First-principles data

## Ba4OI6 in P6_3mc
r2SCAN+rVV10 results
highest phonon frequency: 318 cm-1
highest longitudinal phonon frequency at gamma: 318 cm-1
mean phonon frequency: 94 cm-1
Debye temperature of the mean phonon frequency: 180 K
widest phonon gap: 145 cm-1
zero point energy: 17.4 meV/atom

## Ta2Ti3C4 in C2/m
DFT (r2SCAN) results
states at Fermi level with spin-orbit coupling: 0.28 per eV per atom
cohesive energy with spin-orbit coupling: 7.49 eV/atom

## Bi3O4Cl in C2/c
DFT (r2SCAN) results
energy above hull: 2 meV/atom
cohesive energy: 3.79 eV/atom
density: 7.90 g/cm³
formation energy with spin-orbit coupling: -1.190 eV/atom

## VPbO3Cl in Pnma
r2SCAN+rVV10 results
rms displacement at 298 K (Pb, a): 0.112 Å
rms displacement at 298 K (Pb, b): 0.135 Å
rms displacement at 298 K (Pb, c): 0.128 Å
rms displacement at 298 K (V, a): 0.097 Å
rms displacement at 298 K (V, b): 0.074 Å
rms displacement at 298 K (V, c): 0.090 Å

## Zn(H2PO4)2·2H2O in P21/c
r2SCAN+rVV10 results
mean on site force constant (Zn): 135 N/m
mean on site force constant (H): 224 N/m
mean on site force constant (P): 1053 N/m
mean on site force constant (O): 441 N/m

## RuCo2Ba3O9 in Cm, T = 300 K
r2SCAN+U results
lattice thermal conductivity within one 100 nm grain (a): 2.9 W/(m K)
lattice thermal conductivity within one 100 nm grain (b): 2.9 W/(m K)
lattice thermal conductivity within one 100 nm grain (c): 3.2 W/(m K)

## Y4Ba3O9 in R32
hybrid DFT (HSE06) results
electronic permittivity: 3.68
refractive index: 1.92
birefringence: 0.018
reflectance below the gap: 0.099
electronic polarisability: 30.7 Å³ per formula unit

## BiN2F5 in Immm
r2SCAN+rVV10 results
mean on site force constant (Bi): 630 N/m
mean on site force constant (N): 809 N/m
mean on site force constant (F): 133 N/m

## STPP (Na5P3O10) in C2/c, hole-type charge carriers
r2SCAN+SOC results
remark: The holes are so heavy that they may hop rather than move in bands, which the calculation assumes
Seebeck coefficient at 600 K (doping 1e+18 per cm³): 842 μV/K
Seebeck coefficient at 600 K (doping 1e+19 per cm³): 644 μV/K
Seebeck coefficient at 600 K (doping 1e+20 per cm³): 445 μV/K
Seebeck coefficient at 600 K (doping 1e+21 per cm³): 244 μV/K

## FeBi2Ba3O9 in P-3m1, T = 300 K
r2SCAN+U results
frequency below which heat is carried in 100 nm grains (50%): 90 cm-1
frequency below which heat is carried in 100 nm grains (90%): 274 cm-1

## zinc cyanamide (ZnCN2) in R-3m
DFT (r2SCAN) results
rms displacement along one axis at 0 K (Zn): 0.045 Å
rms displacement along one axis at 0 K (C): 0.056 Å
rms displacement along one axis at 0 K (N): 0.062 Å

## LiTcO4·3H2O in P6_3mc, conduction electrons
HSE06+SOC results
remark: The electrons are so heavy that they may hop rather than move in bands, which the calculation assumes
Seebeck coefficient at 600 K (doping 1e+18 per cm³): -905 μV/K
Seebeck coefficient at 600 K (doping 1e+19 per cm³): -706 μV/K
Seebeck coefficient at 600 K (doping 1e+20 per cm³): -508 μV/K
Seebeck coefficient at 600 K (doping 1e+21 per cm³): -308 μV/K

## L12 hafnium trialuminide
DFT (r2SCAN) results
vibrational free energy (50 K): 42 meV/atom
vibrational free energy (100 K): 40 meV/atom
vibrational free energy (200 K): 27 meV/atom
vibrational free energy (298 K): 5 meV/atom
vibrational free energy (600 K): -105 meV/atom
vibrational free energy (1000 K): -310 meV/atom

## IrLaSr2O6 in R-3
DFT (r2SCAN) results
highest mode slope: 6.5 cm-1/GPa
highest mode Gruneisen parameter: 1.13
least Gruneisen parameter of modes from 50 cm-1: 0.01
bulk modulus: 128 GPa

## NH4VO(PO4)·H2O in P2_1
hybrid DFT (HSE06) results
electronic permittivity: 2.71
refractive index: 1.65
birefringence: 0.099
reflectance below the gap: 0.060
electronic polarisability: 11.7 Å³ per formula unit

## AlNaK2As2 in Ibam
r2SCAN and r2SCAN+rVV10 results
electronic permittivity: 5.73
ionic permittivity: 4.38
refractive index: 2.39
birefringence: 0.299
reflectance below the gap: 0.169
electronic polarisability: 23.3 Å³ per formula unit